r2SCAN gives Cd1 Li1 Na1 O4 Ti1 (I$\bar{4}$, no. 82) (-1.5% (001) biaxial strain) an E(ε) − E(0) of 0.878 meV/atom and an avg. in-plane stress (+ = tension) of -0.724 GPa.
r2SCAN gives Ge3Si7 (Imm2) (+1% uniaxial strain along [010], other dimensions held) an E(ε) − E(0) of 1.188 meV/atom and a uniaxial normal stress (compression negative) of 1.809 GPa.
PBEsol gives Bi1 K2 Li4 Sb1 (Pmm2, no. 25) (-1.5% uniaxial strain parallel to [001]) an E(ε) − E(0) of 0.224 meV/atom and a uniaxial normal stress (compression negative) of -0.177 GPa.
GFN1-xTB (tight binding) gives Ga1 In2 N3 (P$\bar{3}$m1, no. 164) (+1% (0001) biaxial strain) an E(ε) − E(0) of 1.667 meV/atom and an avg. in-plane stress (+ = tension) of 1.962 GPa.
r2SCAN predicts that Ag1 Cu1 F6 (R$\bar{3}$, no. 148) (under biaxial strain of +2.4% in the (11$\bar{2}$0) plane, other dimensions fixed) (remark: doubtful: two programs disagree under PBEsol) has an E(ε) − E(0) of 4.635 meV/atom.
PBEsol predicts that MgCd2Te3 (Cmc21) (-1.5% uniaxial strain along [001]) has an E(ε) − E(0) of 1.175 meV/atom and a uniaxial normal stress (compression negative) of -0.735 GPa.
r2SCAN gives Al2 As1 In4 Sb5 (P3m1, no. 156) (+1% (0001) biaxial strain) an E(ε) − E(0) of 2.032 meV/atom and an avg. in-plane stress (+ = tension) of 0.997 GPa.
HSE06 gives As1 Ba1 H1 Hg1 (P4/nmm, no. 129) (-1.5% (001) biaxial strain) (remark: doubtful: it relaxed to a cell whose proportions differ from the given one's by over 8%) an E(ε) − E(0) of 2.182 meV/atom and an avg. in-plane stress (+ = tension) of -1.090 GPa.